An In atom (bonded to 5 O; 2.90 Å from the defect) at an O vacancy holding two H (charge +2; as one H on metal and a hydroxyl; the missing O was bonded to 1 In, 1 Ga and 1 Zn; nearest metals Zn at 1.9 Å, Ga at 2.0 Å, In at 2.5 Å, Ga at 2.7 Å and Ga at 3.1 Å) in non-crystalline InGaZnO4 was studied in r²SCAN (remark: not checked against measurements; a learned potential made the glass; without the cell's charged background, about 0.2 eV higher per unit of positive charge; with the core hole its sign may differ), where its In 1s binding energy shift without final-state effects, relative to the In average in the defect-free film equals -0.12 eV and its initial-state contribution to the In 1s binding energy shift, referenced to the same atom with no defect present equals 0.08 eV.